When gaseous SnH2(CO)⁻ (doublet, in loosely held pieces, anion of: carbonyldihydridotin) is calculated with ωB97X-D3(BJ), the minimum internuclear distance r_min(Sn–H) is 1.796 Å and the Sn–C interatomic distance is 3.963 Å. We ran r²SCAN+rVV10 on a Si dangling bond (two Si and one O back bonds) near the interface of La-doped HfO2/SiO2/Si(001) (0.4 Å into the Si from interface 4, the lower (001) face of Si against SiO2, total charge 0, reaction: Si• + H2 → Si-H + H) (remark: one path at one site in one model; the same calculation in HSE06 missed its lab check) and found that its reaction energy from isolated reactants to isolated products is 0.99 eV. We ran CCSD(T) with a fixed core hole on r²SCAN+rVV10 geometries on a C atom (bonded to 4 F) of gaseous carbon tetrafluoride (CF4) (free molecule) and found that its C 1s core-level shift with respect to C bound to 4 H atoms in gaseous CH4 is 11.08 eV. We ran HSE06-D3(BJ)//r²SCAN+rVV10 with a ωB97M-V cluster correction on the reaction Ta-N-H* + TiCl4 → Ta-N-TiCl3* + HCl (next cycle's ligand exchange; following N-H* + TaCl5 → N-TaCl4* + HCl and then N-TaCl4* + NH3 → N-TaCl3(NH2)* + HCl and then N-TaCl3(NH2)* + NH3 → N-TaCl2(NH2)2* + HCl and then N-TaCl2(NH2)2* + NH3 → N-TaCl(NH2)3* + HCl and then N-TaCl(NH2)3* + NH3 → N-Ta(NH2)4* + HCl; the grafted Ta is bonded to one NH of the surface) on β-Si3N4(0001) with 6.0 NH2 and 6.0 NH per nm² (1.50 nm² cell) (remark: not checked against measurements) and found that its energy of reaction ΔEr (reactants and products both separated) is -0.71 eV, its reaction energy ΔEr before product desorption, referenced to the separated reactants is -0.99 eV and its ΔE_des (gaseous product) is 0.28 eV.